Computed values

Compound; Space group; Case; Theory; Remark; Result
W_Zn-H complex near the a-Al₂O₃/a-InGaZn₄O₇ interface; -; 2.7 Å from interface 1 on the amorphous InGaZn₄O₇ side; HISS; "one site in one model; shallow levels aren't counted; includes a wider rearrangement of the stack"; stable charge state across the a-InGaZn₄O₇ band gap 5 e
the gas-phase ligand exchange Ru(C2H5)Cp(CO)2 + SiH2I2 → RuCpI(CO)2 + SiH2ICH2CH3; -; -; ωB97X-D3(BJ); -; "distance between the Ru and C atoms of the reacting bond in the first reactant 2.13 angstrom; Ru–C Mayer bond order in the first reactant (reacting bond) 0.91; q_Hirshfeld(Ru) in the first reactant 0.33 e; Si–I bond length (reacting bond, second reactant) 2.41 angstrom; Mayer's bond order for the reacting silicon-iodine bond in the second-listed reactant 1.18; q(Si) (Hirshfeld, second reactant) 0.24 e"
NbC; Fm-3m; interstitial Cl, most stable site, Cl taken from Cl2 gas; PBEsol on rescaled r2SCAN geometries; "not checked against measurements; the defect's cell may have distorted, which slightly raises its energy; the small cell strains the interstitial, raising its energy"; "E_sol (no ZPE) 6.63 eV; zero-point-corrected dissolution energy (zero-point term from r²SCAN) 6.67 eV"
HfC; Fm3̄m; Pt(Hf) center; RPBE on r2SCAN geometries; not checked against measurements; heat of solution of platinum (references: bulk Pt and bulk Hf) 4.94 eV
gaseous Fe(CO)5; -; name: pentacarbonyliron; ωB97M-V//ωB97X-D3(BJ); "not checked against measurements; the double hybrid and the other functionals disagree"; adiabatic EA with the anion optimized to a complex of weakly interacting fragments 0.68 eV
beta-Si₃N₄; -; nearest-neighbor Hf(Si)–Ge(Si) pair, spin-1/2 center with charge -1 and roughly C1 symmetry; r2SCAN on HSE06 geometries; this charge is never the stable one; "total spin population on the Ge atoms 0.00 electrons; total spin population on the Hf atoms 0.36 electrons; total spin population on the N atoms 0.31 electrons; total spin population on the Si atoms 0.33 electrons"
protonolysis reaction Ga(CH₃)₃(g) + CH₃CH₂OH(g) → Ga(CH₃CH₂O)(CH₃)₂(g) + CH₄(g); -; -; ωB97X-D3(BJ); -; "length of the newly formed Ga–O bond in the first product 1.80 angstrom; Mayer bond order of the new Ga-O bond in the first product 1.03; net atomic charge of Ga in the first product by Hirshfeld partitioning 0.56 e; H–C internuclear separation for the new bond in the second-listed product 1.10 angstrom; Mayer bond order between the newly bonded H and C atoms in the second product 1.00"
hydroxyl-terminated bixbyite Y₂O₃(111) with 3.1 bridging OH groups per square nanometer; -; "C atom (in C2H6In; bonded to 3 H and In; C-In 2.18 Å) of the adsorbed product of the step O-H* + InMe3 → O-InMe2* + CH4, adsorbate coverage of 0.52 per nm²"; HSE06 ΔSCF on r2SCAN+rVV10 geometries; "not checked against measurements; the product may have lower forms"; C 1s binding energy shift with respect to C bound to 3 H and one In in gaseous trimethylindium -1.14 eV
BH₃* + Cl* → BH₂* + HCl* on Ir(111) (7.8 Cl/nm² precoverage); -; periodic surface cell of 1.03 square nanometres; harmonic transition-state theory on optB88-vdW//rev-vdW-DF2; "the same calculation in rev-vdW-DF2 missed its lab check on clean surfaces' barriers; the layer rearranges into a higher form than its reference, and a lower one may exist; an adsorbed state may be short-lived; the search may have missed a lower arrangement of the layer; further bonds break past the saddle"; log10(k_rev/s⁻¹) at 300 °C, per site at unit coverages 5.2
P42/nmc ZrO₂ containing 3.12 cation% Mg, compensating O vacancies on 1.56% and further uncompensated O vacancies on 3.12% of the O sites; -; fully relaxed, single Zr₃₁MgO₆₁ SQS; r2SCAN+rVV10; this method missed its lab check; "one third of the trace of the static dielectric tensor at fixed strain 47.3; ε_min^S (static, smallest principal value) 19.9; intermediate principal static dielectric constant (strain-clamped) 58.0; highest principal static relative permittivity at constant strain 64.1"
inward O diffusion at the tetragonal MoSi₂(110) surface with Mo/Si termination; -; 1.9 O atoms/nm², from the lowest-energy site within 2.15 Å below the surface to the lowest-energy site at a depth of 2.15–4.3 Å; rev-vdW-DF2 + harmonic transition-state theory; "not checked against measurements; a host atom moved far off its site"; "log₁₀(k/s⁻¹) at 200 °C -13.4; log₁₀(k/s⁻¹) at 300 °C -8.8; log₁₀(k/s⁻¹) at 400 °C -5.6"
surface dissociation step HCO* + * → CO* + H* on Hf/N-terminated HfN(100); -; -; optB88-vdW//rev-vdW-DF2; not checked against measurements; energy of reaction with all species adsorbed separately 0.28 eV
V_O defect in amorphous In-Mg-Zn oxide, In/Mg/Zn = 3/1/2; -; 11 potential electron traps sampled, Fermi level at the conduction band bottom; HSE06 (relaxed in HSE06); "a learned potential made the glass; not checked against measurements"; "share of sites most stable in charge state +2 82 %; share of sites most stable in charge state 0 18 %"
argutite (GeO₂); -; Tc(Ge) center, +1 charge state, total spin 1, close to C2h; r2SCAN on HSE06 geometries; the ground state is unsure; "total spin population on the Ge atoms 0.07 electrons; total spin population on the O atoms 0.39 electrons; total spin population on the Tc atoms 1.54 electrons"
amorphous In-Ga-O with In:Ga = 1:2; -; "O atom (bonded to 3 In and 1 Ga; 3.66 Å from the defect) at an O vacancy holding two H (charge 0; as two H on metals; the missing O was bonded to 3 Ga; nearest metals Ga at 1.9 Å, Ga at 2.3 Å, Ga at 2.4 Å, Ga at 2.9 Å and Ga at 3.0 Å)"; HSE06 on r2SCAN geometries; "such values missed their lab check; a learned potential made the glass"; nuclear quadrupole coupling constant C_Q of ¹⁷O 1.71 MHz
bare monoclinic-phase ZrO₂ (1̄11) substrate; -; intact adsorbed AlMe2Cl, adsorbate coverage of 0.75 per nm²; r2SCAN on r2SCAN+rVV10 geometries; -; adsorption-induced vacuum level shift ΔE_vac (relative to the surface without adsorbate) 0.21 eV
a-SiO₂ (4.1 OH/nm²); -; band of the antisymmetric C-H stretch of CH3 bonded to C (2 modes per cell) at the reacting site after the step (O)2Hf(NEtMe)2* + H2O → (O)2Hf(NEtMe)(OH)* + HNEtMe (earlier: Hf(NEtMe)4 binds at O-H and loses NEtMe as HNEtMe, then the grafted group loses NEtMe as HNEtMe to another O-H), slab model with a cell area of 1.5 nm²; DFT (PBEsol); "not checked against measurements; one small patch, and a learned potential made the glass; the product may have lower forms; rough, from few k-points"; in-plane IR intensity per cell (x + y) 40 km/mol
amorphous In-Ga-O with In:Ga = 2:1; -; "O atom (bonded to 4 In; 2.78 Å from the defect) at interstitial H (charge -1; as H on metal; nearest metals Ga at 1.7 Å, In at 1.9 Å, In at 2.9 Å, In at 3.2 Å and Ga at 3.6 Å)"; LAK on r2SCAN geometries; "such values missed their lab check; a learned potential made the glass; usually not the lowest form at this charge"; nuclear quadrupole coupling constant C_Q of ¹⁷O 2.10 MHz
bare W(110) surface; -; "C atom (in C8H23N4Ti; bonded to 2 H and N, and to 3 W of the surface; one of 2 alike) of reacted Ti(NMe2)4 (split into C8H23N4Ti (on W) and H (on W)), adsorbate coverage of 0.88 per nm²"; PBEsol ΔSCF on r2SCAN+rVV10 geometries; "not checked against measurements; other products may be lower"; core-level C 1s binding-energy shift (relative to C bonded to 3 H and N in gaseous Ti(NMe2)4, a mean over 8 such atoms, after adding the adsorbate-free surface's work function) -0.34 eV
vacancy-compensated Ba-doped Hf₀.₅Zr₀.₅O₂ in the antipolar Pbca structure, 6.25% Ba on cation sites, 3.12% V_O on O sites; -; in-plane lattice fixed to the polar phase's (001) plane at +2% biaxial strain, most stable orientation of this phase, one Hf₁₅Zr₁₅Ba₂O₆₂ special quasirandom structure; r2SCAN+rVV10; -; "Bader charge of Ba (average) 1.54 e; Bader charge of Hf (average) 2.72 e; Bader charge of Zr (average) 2.67 e; Bader charge of O (average) -1.35 e"
ZnSe; -; Mnᵢ center, optimal growth conditions for doping, Mn at -0.38 eV on a chemical-potential scale where the pure element is 0; r2SCAN with HSE06 band edges; "a lower state may be missing; not checked against measurements"; "ΔE_f(q = +2) with the Fermi energy at the VBM -1.02 eV; ΔE_f(q = +1) with the Fermi energy at the VBM 0.78 eV; defect formation energy at mid-gap 1.40 eV"
reaction Cu(C2H5)* + H* → Cu* + C2H6* on Al/Cu-terminated η2-CuAl(001) (axes b < c < a); -; -; r2SCAN+rVV10//rev-vdW-DF2; this method puts whole depositions too far uphill; energy of reaction with all species adsorbed separately 0.28 eV
clean GaN(101̄0); -; ordered monolayer of the thiol C6HF5S (R-SH → RS* + H*, R = pentafluorophenyl, H* on a surface anion); rev-vdW-DF2; "not checked against measurements; a small difference, which magnifies errors"; "grafting energy per additional molecule between grafting densities of 2.43 and 3.04 nm⁻² (negative = favourable) -3.1 eV; grafting energy per additional molecule between grafting densities of 3.04 and 4.06 nm⁻² (negative = favourable) -2.2 eV"
interstitial O near the interface of amorphous HfO2 on amorphous InGaZn4O7; -; 1.6 Å into the amorphous HfO2 from interface 2, bonded to 1 O at charge +2, bonded to 1 Hf + 1 In + 2 Zn at charge -2; r2SCAN meta-GGA; "one site in one model; a metastable level in HSE06; the glass itself may hold the carrier; its depth differs with its charge; the same calculation in HSE06 missed its lab check"; Fermi level above the amorphous InGaZn₄O₇ VBM at which charge states +1 and 0 have equal formation energy 1.02 eV